Calculated properties

crystal & system & method & remark & zinc-67 quadrupolar coupling C_Q [MHz] \\
\hline
amorphous InGaZnO$_{4}$ generated with a cooling rate of 270 K/ps & Zn atom (bonded to 3 O; 3.43 Å from the defect) at interstitial H (charge -1; as H on metal; nearest metals In at 1.7 Å, Zn at 3.0 Å, Ga at 3.2 Å, Zn at 3.4 Å and Zn at 3.5 Å) & HSE06 on r²SCAN geometries & such values missed their lab check; a learned potential made the glass; usually not the lowest form at this charge & 49.2 \\